formula & space group & system & functional & off-center displacement of O [angstrom] \\
\hline
nickel monosilicide & Pnma & H_i-O_Ni defect pair (O off-center), MnP structure type, 96 lattice sites, pair separation 2.02 Å, no common host nearest neighbours, H with 1 Ni and 2 Si nearest neighbours, O with 3 Si nearest neighbours & DFT (r2SCAN) & 1.22 \\